Computed values

the reaction Ru(chd)* → Ru(cyclo[CH2CHCHCHCHCH])* + H* on Ru(0001), chd: 1,3-cyclohexadiene by rev-vdW-DF2 (remark: this method puts whole depositions too far uphill) => reaction energy E_rxn, non-interacting separate adsorbates -0.44 eV
amorphous InGaZnO4 with 6.9 OH per nm², surface Ga atom (bonded to 4 O, and to N of the adsorbate; 0.8 Å below the adsorbate-free surface's top heavy atom) beside intact adsorbed Hf(NMe2)4, coverage 0.86 per nm² by r2SCAN ΔSCF on r2SCAN+rVV10 geometries (remark: its lab check passed, but had no case like this; one small patch, and a learned potential made the glass; the surface is metastable, as it has a lower form; its calibration, in a metal, may not carry over) => Ga 2p3/2 core-electron binding energy (CEBE) from the adsorbate-free substrate's vacuum level on a scale anchored to one measured line 1121.75 eV
OH-terminated amorphous SiO₂ (4.1 OH nm⁻²), reaction O-H* + MoCl5 → O-MoCl4* + HCl at a full inhibitor layer of butyl(dimethylamino)dimethylsilane (bound by SiMe2(nBu)(NMe2) + H* → SiC6H15* + C2H7N; 2.1 per nm²), surface cell area 1.45 nm², p = 10 Pa by transition-state theory on optB88-vdW//r2SCAN+rVV10 (remark: not checked against measurements; from a constrained structure, not a true saddle; one patch of a glass that a learned potential made; the slab has a lower form; with estimated vibrations) => log10 of the site-normalised net rate (s⁻¹) at 250 °C, parallel reactions not considered -4.6, log10 of the site-normalised net rate (s⁻¹) at 400 °C, parallel reactions not considered -3.7, log10 of the site-normalised net rate (s⁻¹) at 550 °C, parallel reactions not considered -3.1
gas-phase reaction MnCp(CO)2(PF3) → MnCp(CO)2 + PF3 by a collision-limit estimate on ωB97M-V//PBE0-D3(BJ) (remark: not checked against measurements; unsure, as CCSD(T) disagrees; a ground state's spin is unsure) => upper-bound log10 k(p→∞) at 200 °C, with k in s⁻¹ 0.8, upper-bound log10 k(p→∞) at 300 °C, with k in s⁻¹ 4.2, upper-bound log10 k(p→∞) at 400 °C, with k in s⁻¹ 6.6